First-principles data

(101) face of alpha-cristobalite SiO2 carrying 4.9 hydroxyls per square nanometre as single silanols, surface O atom (bonded to H and Si, and to Ga of the adsorbate; donating an H bond to O; 0.1 Å below the adsorbate-free surface's top heavy atom) beside the adsorbed product of the step O-Ga(NMe2)2* + H → O-Ga(NMe2)(NMeCH2)* + H2 (earlier: Ga(NMe2)3 monomer binds at O-H and loses NMe2 as HNMe2), θ = 0.61 nm⁻²
functional: r²SCAN+rVV10
remark: the product may have lower forms
O-H bond distance: 0.98 Å
O-Si bond distance: 1.68 Å
O–Ga bond length to the adsorbate: 2.08 Å
H···O distance as donor D in D–H···O: 2.17 Å

fluorinated monoclinic HfO2(-111), with 18.3 F per nm², O atom (bonded to H and O, and to Hf of the surface; donating an H bond to F) of intact adsorbed H2O2, coverage 0.76 per nm²
functional: r²SCAN+rVV10
remark: the surface is metastable, as it has a lower form; a bond of the surface opens
O-H bond distance: 0.99 Å
length of the O–O bond: 1.45 Å
interatomic distance of the O-Hf bond (adsorbate to substrate): 2.33 Å
H···F distance as donor D in D–H···F: 1.59 Å
Δz above the uppermost heavy atom of the adsorbate-free surface: 0.1 Å

clean (010) surface of β-Ga2O3, O atom (bonded to H and C, and to Ga of the surface; donating an H bond to O) of intact adsorbed EtOH, θ = 0.73 nm⁻²
functional: r²SCAN+rVV10
remark: the surface is metastable, as it has a lower form
O-H bond distance: 1.05 Å
O-C bond distance: 1.45 Å
interatomic distance of the O-Ga bond (adsorbate to substrate): 1.94 Å
H···O distance as donor D in D–H···O: 1.47 Å
Δz above the uppermost heavy atom of the adsorbate-free surface: 1.3 Å

clean (10-10) surface of β-Si3N4, O atom (bonded to H and C) of intact adsorbed acetic acid, θ = 0.76 nm⁻²
functional: r²SCAN+rVV10
remark: at best metastable, as a reacted form is lower; a bond of the surface opens
O-H bond distance: 0.97 Å
O-C bond distance: 1.40 Å
Δz above the uppermost heavy atom of the adsorbate-free surface: 2.9 Å